Simulation summary

Within r²SCAN, without spin-orbit coupling, averaged at 300 K, over all directions, LaCrS3 (Pnma) is found to have an average hole effective mass of 0.91 m0.